DFT results

- silicon carbide (P6_3mc), lattice C atom given an initial recoil energy, 4H, [0.01 0.04 -0.05 1] PKA from one of the symmetry-inequivalent sites, CN = 4 (Si), 192-atom box, 0 K, 69° off a NN direction, impact parameter b = 0.1 Å for Si at 3.1 Å downrange: r²SCAN molecular dynamics maximum PKA displacement at a recoil energy of 11.9 eV 1.53 Å, maximum PKA displacement at a recoil energy of 14.3 eV 1.66 Å, maximum PKA displacement at a recoil energy of 17.2 eV 1.78 Å, maximum PKA displacement at a recoil energy of 20.6 eV 1.87 Å, maximum PKA displacement at a recoil energy of 24.8 eV 1.95 Å, maximum PKA displacement at a recoil energy of 29.7 eV 2.02 Å
- disilicon dinitride oxide, lattice N atom given an initial recoil energy, sinoite-type, a > b > c, coordinated by 3 Si, 200-atom cell, T = 0 K, initial velocity along [0.71 -0.33 1], 32° from a bond vector toward a neighbor, aimed to miss the Si atom 1.4 Å ahead by 0.9 Å: r²SCAN molecular dynamics maximum PKA displacement at a recoil energy of 11.9 eV 1.19 Å, maximum PKA displacement at a recoil energy of 14.3 eV 1.45 Å, maximum PKA displacement at a recoil energy of 17.2 eV 1.86 Å, maximum PKA displacement at a recoil energy of 20.6 eV 3.16 Å, maximum PKA displacement at a recoil energy of 24.8 eV 3.91 Å, maximum PKA displacement at a recoil energy of 27.1 eV 4.72 Å
- indium gallium arsenide InGaAs2, lattice Ga atom given an initial recoil energy, CuAu-ordered zinc blende, PKA bonded to 4 As, 144-atom supercell, 0 K, recoil along [-0.61 -1 0.69], 12° from the nearest bond direction, impact parameter 0.5 Å to the As atom 2.4 Å ahead: r²SCAN molecular dynamics maximum PKA displacement at a recoil energy of 17.2 eV 1.84 Å
- boron nitride, lattice B atom given an initial recoil energy, hexagonal BN structure, bonded to 3 N, 192-atom cell at 0 K, at r2SCAN+rVV10's lattice, kicked about 3° off [10-10], 59° from pointing at a bonded neighbour, on a line that passes 0.1 Å from the N atom 2.9 Å ahead: r²SCAN molecular dynamics maximum PKA displacement at a recoil energy of 11.9 eV 1.44 Å, maximum PKA displacement at a recoil energy of 14.3 eV 1.58 Å, maximum PKA displacement at a recoil energy of 17.2 eV 1.70 Å, maximum PKA displacement at a recoil energy of 20.6 eV 1.79 Å, maximum PKA displacement at a recoil energy of 24.8 eV 1.88 Å, maximum PKA displacement at a recoil energy of 29.7 eV 1.96 Å
- aluminum antimonide (F-43m), lattice Al atom given an initial recoil energy, PKA bonded to 4 Sb, 144-atom supercell, T = 0 K, recoil about 3° off [111] and 3° from the direction to a bonded neighbor, impact parameter 0.1 Å with the Sb atom 2.7 Å ahead: r²SCAN molecular dynamics maximum PKA displacement at a recoil energy of 6.91 eV 2.62 Å, maximum PKA displacement at a recoil energy of 8.29 eV 3.02 Å, maximum PKA displacement at a recoil energy of 9.95 eV 3.45 Å, maximum PKA displacement at a recoil energy of 11.9 eV 4.09 Å, maximum PKA displacement at a recoil energy of 13.1 eV 5.59 Å, maximum PKA displacement at a recoil energy of 14.3 eV 5.71 Å
- WS2, recoiling W atom, 2H polytype, bonded to 6 S, 150-atom cell at 0 K, at r2SCAN+rVV10's lattice, kicked along [1 -0.71 -0.29 -0.73], 24° from pointing at a bonded neighbour, on a line that passes 1.0 Å from the S atom 2.2 Å ahead: r²SCAN molecular dynamics maximum PKA displacement at a recoil energy of 6.91 eV 0.89 Å, maximum PKA displacement at a recoil energy of 11.9 eV 1.55 Å, maximum PKA displacement at a recoil energy of 17.2 eV 2.86 Å, maximum PKA displacement at a recoil energy of 18.8 eV 3.38 Å, maximum PKA displacement at a recoil energy of 20.6 eV 3.62 Å